fragmentation of an isolated W(OH)₄ molecule into W(OH)₃⁻ and OH upon electron attachment | ωB97M-V//ωB97X-D3(BJ) (remark: not checked against measurements) | thermochemical threshold energy at 0 K 3.61 eV
Co₆MgGe₆ (space group No. 191), cell and coordinates from the r²SCAN meta-GGA | LAK + Boltzmann transport with a constant relaxation time (remark: the same calculation in r2SCAN missed its lab check on Hall coefficients for a constant mean free path; so anisotropic that a polycrystal's value can lie far from the mean) | ordinary weak-field Hall coefficient at 295 K (negative if electron-like) (field along a) 2.20 ×10⁻¹⁰ m³/C | ordinary weak-field Hall coefficient at 295 K (negative if electron-like) (field along c) -10.1 ×10⁻¹⁰ m³/C | ordinary weak-field Hall coefficient at 295 K (negative if electron-like) (averaged over directions) -1.88 ×10⁻¹⁰ m³/C
interstitial H near the a-Al₂O₃/a-In₃GaZn₂O₈ interface, z = 3.2 Å into a-Al₂O₃ (z = 0 at interface 1), nearest bonded atoms 1 O at q = +1 and 3 Al at q = -1, εF = ε_VBM of a-In₃GaZn₂O₈, μ set by molecular H₂ | r²SCAN (remark: one site in one model; not checked against measurements) | formation energy (charge +1) -1.84 eV | formation energy (charge 0) 2.43 eV | formation energy (charge -1) 3.88 eV
gas-phase DEA channel Zr(SiH₃)Cl₃ + e⁻ → ZrCl₃ + SiH₃⁻ | r2SCAN-D4//ωB97X-D3(BJ) (remark: not checked against measurements) | thermochemical threshold energy at 0 K 0.96 eV
substitutional Br (Si site, 2.6 Å deep) in Si-terminated RhSi(011) (MnP prototype), unit cell with b < a < c | RPBE on rescaled rev-vdW-DF2 geometries (remark: the same calculation in rev-vdW-DF2 missed its lab check on pure metals) | substitution energy (Br taken from gaseous HBr minus ½ H2, Si returned to solid Si) 4.39 eV
ZnCl₂ (space group No. 137) | RPBE//rev-vdW-DF2 (remark: not checked against measurements; has imaginary modes) | harmonic free energy of formation at 200 °C (from solid Zn and Cl2 gas at 1 bar) -0.844 eV/atom | harmonic free energy of formation at 300 °C (from solid Zn and Cl2 gas at 1 bar) -0.792 eV/atom | harmonic free energy of formation at 400 °C (from solid Zn and Cl2 gas at 1 bar) -0.741 eV/atom
InGaZnO4 (R3m) with Ti on 25% of the In sites (3.1×10²¹ cm⁻³), crystal with Ga and Zn in separate layers, periodic array of neutral dopants, at the undoped r2SCAN lattice, no spin-orbit coupling | r²SCAN (remark: not checked against measurements; dopant states pin the Fermi level, so the carrier count is an estimate) | band velocity relative to the undoped band's (corrected for the array's band folding, conduction band, at the level that 0.5 electrons per dopant would reach) 0.90 | spectral weight kept by the unfolded band (conduction band, at the level that 0.5 electrons per dopant would reach) 89 % | share of the band on Ti (conduction band, at the level that 0.5 electrons per dopant would reach) 5.7 % | share of the band on the replaced atom before doping (conduction band, at the level that 0.5 electrons per dopant would reach) 6.2 %
SiO₂ on the (001) surface of Si₀.₅Ge₀.₅ constrained in plane to the silicon lattice, Si atom (bonded to 2 O at 1.67 Å, 1 B at 1.94 Å and 1 Ge at 2.42 Å; bonded to the added B; 0.5 Å into the amorphous SiO2 from the interface) at a Si dangling bond (backed by two Si and one Ge, a centre of the Pb family) with B in place of the Si (charge -1; spin moment 1 μB; 1.1 Å into the Si0.5Ge0.5 from the interface) in a stack | PBEsol ΔSCF on HSE06 geometries (remark: atoms' shifts narrowly missed their lab check; one small model of the interface; the alloy is an ordered stand-in; the frozen core made Si's shifts 12% too large in test molecules) | initial-state part of the Si 2p shift (relative to the same atom without the defect) -0.58 eV | final-state (screening) part of the Si 2p shift (relative to the same atom without the defect) -0.02 eV
Pca2₁ Hf₀.₅Zr₀.₅O₂ with 6.25% Ca on cation sites, compensated by vacancies on 3.12% of O sites, (111)-oriented film at +2% biaxial strain, single Hf₁₅Zr₁₅Ca₂O₆₂ special quasirandom structure | r2SCAN+rVV10 | volume per cation site 34.51 Å³ | mean polar displacement of the anions from their fluorite sites 0.239 Å | mean in-plane stress (positive if tensile) 5.8 GPa
a-Si₃N₄ with 4.3 NH₂/nm² and 4.3 NH/nm², tricarbonyl(trimethylenemethane)ruthenium adsorbed on a full inhibitor layer of trichloro(propyl)silane (bound by Si(nPr)Cl3 + H* → SiC3H7Cl2* + HCl; 2.6 per nm²), 1.16 nm² supercell | transition-state theory on ωB97M-V//r2SCAN+rVV10 (remark: not checked against measurements; one patch of a glass that a learned potential made; the slab has a lower form; with estimated vibrations) | Arrhenius activation energy of molecular desorption (250 °C) 0.58 eV | log10 of the rate constant of molecular desorption in s⁻¹ (150 °C) 10.7 | log10 of the rate constant of molecular desorption in s⁻¹ (250 °C) 12.0 | log10 of the rate constant of molecular desorption in s⁻¹ (350 °C) 12.9
In-Zn-O in the amorphous phase (In:Zn at. ratio 2:1), O atom (bonded to 2 In and 1 Zn at 1.97 to 2.21 Å), sample 2, generated by quenching, no defect introduced | LAK on r2SCAN geometries (remark: such values missed their lab check; a learned potential made the glass) | quadrupole coupling C_Q of ¹⁷O 2.25 MHz
In-Ga-Zn oxide (amorphous, 1:1:2 metal atomic ratio), O atom (bonded to 2 Ga and 1 Zn at 1.81 to 2.12 Å), sample 4, generated by quenching, no defect introduced | r²SCAN (remark: such values missed their lab check; a learned potential made the glass) | quadrupole coupling C_Q of ¹⁷O -4.68 MHz | field-gradient asymmetry η 0.44